Calculated properties

| crystal | space group | case | method | remark | result |
|---|---|---|---|---|---|
| InGaZnO4 | P2/m | Al on Ga's site next to interstitial O, with its cations ordered, in its lowest form at each charge | r2SCAN | not checked against measurements | lowest principal value of the elastic dipole tensor for q = +2, E<sub>F</sub> = E<sub>VBM</sub> (positive = expansive) 3.2 eV; elastic dipole tensor, middle principal component, q = +2, E<sub>F</sub> at VBM, positive if the defect expands the lattice 14.6 eV; largest principal value of the elastic dipole tensor in charge state +2 with the Fermi level at the VBM (positive for lattice expansion) 21.3 eV |
| monoclinic Ga<sub>2</sub>O<sub>3</sub> | - | Ni incorporated on the Ga sublattice, ground-state configuration in each charge state | DD-r²SCAN | the supercell may bias an open shell's anisotropy; not checked against measurements | lowest principal value of the elastic dipole tensor for q = -1, E<sub>F</sub> = E<sub>VBM</sub> (positive = expansive) 2.4 eV; elastic dipole tensor, middle principal component, q = -1, E<sub>F</sub> at VBM, positive if the defect expands the lattice 3.4 eV; largest principal value of the elastic dipole tensor in charge state -1 with the Fermi level at the VBM (positive for lattice expansion) 4.1 eV |
| AlN | - | Sr incorporated on the Al sublattice, ground-state configuration in each charge state | r2SCAN | not checked against measurements | lowest eigenvalue of the elastic dipole tensor in charge state 0 (positive for lattice expansion) 18.3 eV; intermediate eigenvalue of the elastic dipole tensor in charge state 0 (positive for lattice expansion) 21.5 eV; maximum eigenvalue of the elastic dipole tensor P<sub>ij</sub> for q = 0 (positive = expansive) 24.4 eV |
| wurtzite GaN | P63mc | Cd on Ga's site, in its lowest form at each charge | DD-r²SCAN | not checked against measurements | lowest principal value of the elastic dipole tensor for q = -1, E<sub>F</sub> = E<sub>VBM</sub> (positive = expansive) 10.4 eV; elastic dipole tensor, middle principal component, q = -1, E<sub>F</sub> at VBM, positive if the defect expands the lattice 10.4 eV; largest principal value of the elastic dipole tensor in charge state -1 with the Fermi level at the VBM (positive for lattice expansion) 12.9 eV |
| C | Fd-3m, #227 | W on a lattice site, ground-state configuration in each charge state | DD-r²SCAN | - | lowest principal value of the elastic dipole tensor for q = -1, E<sub>F</sub> = E<sub>VBM</sub> (positive = expansive) 42.8 eV; elastic dipole tensor, middle principal component, q = -1, E<sub>F</sub> at VBM, positive if the defect expands the lattice 42.8 eV; largest principal value of the elastic dipole tensor in charge state -1 with the Fermi level at the VBM (positive for lattice expansion) 50.6 eV |
| ferroelectric orthorhombic HfO<sub>2</sub> | - | H interstitial next to a H interstitial, ground-state configuration in each charge state | HSE06 | the pair may not be bound; not checked against measurements | lowest principal value of the elastic dipole tensor for q = +2, E<sub>F</sub> = E<sub>VBM</sub> (positive = expansive) -1.3 eV; elastic dipole tensor, middle principal component, q = +2, E<sub>F</sub> at VBM, positive if the defect expands the lattice 5.7 eV; largest principal value of the elastic dipole tensor in charge state +2 with the Fermi level at the VBM (positive for lattice expansion) 11.4 eV |
| α-Al<sub>2</sub>O<sub>3</sub> | R-3c, #167 | C incorporated on the Al sublattice, ground-state configuration in each charge state | DD-r²SCAN | the supercell may bias an open shell's anisotropy; not checked against measurements | lowest eigenvalue of the elastic dipole tensor in charge state 0 (positive for lattice expansion) -5.9 eV; intermediate eigenvalue of the elastic dipole tensor in charge state 0 (positive for lattice expansion) -5.9 eV; maximum eigenvalue of the elastic dipole tensor P<sub>ij</sub> for q = 0 (positive = expansive) 9.0 eV |
| HfZrO4 | Pc | Si on Hf's site, an ordered alloy, in its lowest form at each charge | r2SCAN | the supercell may bias an open shell's anisotropy; not checked against measurements | lowest principal value of the elastic dipole tensor for q = +1, E<sub>F</sub> = E<sub>VBM</sub> (positive = expansive) 2.7 eV; elastic dipole tensor, middle principal component, q = +1, E<sub>F</sub> at VBM, positive if the defect expands the lattice 9.5 eV; largest principal value of the elastic dipole tensor in charge state +1 with the Fermi level at the VBM (positive for lattice expansion) 12.9 eV |
| cassiterite (SnO<sub>2</sub>) | - | O vacancy next to a Sn vacancy, ground-state configuration in each charge state | HSE06 | the supercell may bias an open shell's anisotropy; not checked against measurements | lowest principal value of the elastic dipole tensor for q = -1, E<sub>F</sub> = E<sub>VBM</sub> (positive = expansive) 0.3 eV; elastic dipole tensor, middle principal component, q = -1, E<sub>F</sub> at VBM, positive if the defect expands the lattice 2.8 eV; largest principal value of the elastic dipole tensor in charge state -1 with the Fermi level at the VBM (positive for lattice expansion) 19.4 eV |
| 4H-SiC | P63mc | Cl on C's site next to interstitial H, in its lowest form at each charge | r2SCAN | not checked against measurements | lowest principal value of the elastic dipole tensor for q = +2, E<sub>F</sub> = E<sub>VBM</sub> (positive = expansive) 13.0 eV; elastic dipole tensor, middle principal component, q = +2, E<sub>F</sub> at VBM, positive if the defect expands the lattice 21.6 eV; largest principal value of the elastic dipole tensor in charge state +2 with the Fermi level at the VBM (positive for lattice expansion) 22.8 eV |
| hexagonal La2O3 | P-3m1 | interstitial Sb, in the lowest form on its migration path | r2SCAN | not checked against measurements | lowest principal value of the elastic dipole tensor for q = -1, E<sub>F</sub> = E<sub>VBM</sub> (positive = expansive) 21.2 eV; elastic dipole tensor, middle principal component, q = -1, E<sub>F</sub> at VBM, positive if the defect expands the lattice 26.2 eV; largest principal value of the elastic dipole tensor in charge state -1 with the Fermi level at the VBM (positive for lattice expansion) 48.2 eV |
| α-quartz SiO2 | P3221 | As on Si's site, in its lowest form at each charge | DD-r²SCAN | not checked against measurements | lowest principal value of the elastic dipole tensor for q = +1, E<sub>F</sub> = E<sub>VBM</sub> (positive = expansive) -2.7 eV; elastic dipole tensor, middle principal component, q = +1, E<sub>F</sub> at VBM, positive if the defect expands the lattice -1.9 eV; largest principal value of the elastic dipole tensor in charge state +1 with the Fermi level at the VBM (positive for lattice expansion) -0.9 eV |
| bixbyite In<sub>2</sub>O<sub>3</sub> | Ia-3, #206 | F interstitial, in the lowest-energy configuration along its migration path | HSE06 | not checked against measurements | lowest principal value of the elastic dipole tensor for q = -1, E<sub>F</sub> = E<sub>VBM</sub> (positive = expansive) 4.5 eV; elastic dipole tensor, middle principal component, q = -1, E<sub>F</sub> at VBM, positive if the defect expands the lattice 8.7 eV; largest principal value of the elastic dipole tensor in charge state -1 with the Fermi level at the VBM (positive for lattice expansion) 8.7 eV |
| Si | - | N on a lattice site next to an O interstitial, ground-state configuration in each charge state | r2SCAN | - | lowest principal value of the elastic dipole tensor for q = -1, E<sub>F</sub> = E<sub>VBM</sub> (positive = expansive) -17.9 eV; elastic dipole tensor, middle principal component, q = -1, E<sub>F</sub> at VBM, positive if the defect expands the lattice -7.3 eV; largest principal value of the elastic dipole tensor in charge state -1 with the Fermi level at the VBM (positive for lattice expansion) 7.2 eV |
| rutile GeO2 | P42/mnm | Ti on Ge's site, in its lowest form at each charge | DD-r²SCAN | the supercell may bias an open shell's anisotropy; not checked against measurements | lowest principal value of the elastic dipole tensor for q = -1, E<sub>F</sub> = E<sub>VBM</sub> (positive = expansive) 5.8 eV; elastic dipole tensor, middle principal component, q = -1, E<sub>F</sub> at VBM, positive if the defect expands the lattice 13.6 eV; largest principal value of the elastic dipole tensor in charge state -1 with the Fermi level at the VBM (positive for lattice expansion) 15.7 eV |
| zinc-blende SiGe | F-43m | P on Ge's site next to a vacancy of Si, an ordered alloy, in its lowest form at each charge | HSE06 | not checked against measurements | lowest eigenvalue of the elastic dipole tensor in charge state 0 (positive for lattice expansion) -21.8 eV; intermediate eigenvalue of the elastic dipole tensor in charge state 0 (positive for lattice expansion) -8.1 eV; maximum eigenvalue of the elastic dipole tensor P<sub>ij</sub> for q = 0 (positive = expansive) 1.3 eV |
| ZrSiO<sub>4</sub> | I4<sub>1</sub>/amd, #141 | La incorporated on the Zr sublattice, ground-state configuration in each charge state | r2SCAN | not checked against measurements | lowest principal value of the elastic dipole tensor for q = -1, E<sub>F</sub> = E<sub>VBM</sub> (positive = expansive) 24.2 eV; elastic dipole tensor, middle principal component, q = -1, E<sub>F</sub> at VBM, positive if the defect expands the lattice 24.2 eV; largest principal value of the elastic dipole tensor in charge state -1 with the Fermi level at the VBM (positive for lattice expansion) 26.1 eV |
| baddeleyite (ZrO<sub>2</sub>) | - | Tc incorporated on the Zr sublattice, ground-state configuration in each charge state | r2SCAN | the supercell may bias an open shell's anisotropy; not checked against measurements | lowest principal value of the elastic dipole tensor for q = +1, E<sub>F</sub> = E<sub>VBM</sub> (positive = expansive) -10.4 eV; elastic dipole tensor, middle principal component, q = +1, E<sub>F</sub> at VBM, positive if the defect expands the lattice -7.9 eV; largest principal value of the elastic dipole tensor in charge state +1 with the Fermi level at the VBM (positive for lattice expansion) -5.3 eV |